DFT results

## m-zirconia, defect pair of niobium incorporated on the zirconium sublattice and strontium incorporated on the zirconium sublattice (Nb_{Zr}–Sr_{Zr}), charge -2, spin 1/2, about C1 symmetry, nucleus: Zr with 7 O at 1.99 to 2.31 Å, 3.92 Å from the atom with the most spin
r2SCAN on HSE06 geometries results
remark: hardly checked against measurements for such a metal; the isotropic part is numerically unsure by about 3 MHz; the isotropic part lacks core polarization; in a test radical the isotropic part was over 25% off the all-electron value
⁹¹Zr Fermi contact term A_iso: 4.57 MHz

## HZO (HfZrO4) (space group Pc), defect pair of aluminum incorporated on the hafnium sublattice and hydrogen at an interstitial site (Al_{Hf}–H_{i}), polar orthorhombic phase, Hf and Zr in alternate (001) planes, charge -1, spin 1/2, about C1 symmetry, nucleus: Zr with 7 O at 2.06 to 2.48 Å, with the most spin
DFT-HSE06 results
remark: hardly checked against measurements for such a metal; this charge is never the stable one; much of the isotropic part may be the PAW potential's error; the isotropic part is numerically unsure by about 3 MHz; the orbital term is left out, and may be large; the isotropic part lacks core polarization
⁹¹Zr Fermi contact term A_iso: 74.0 MHz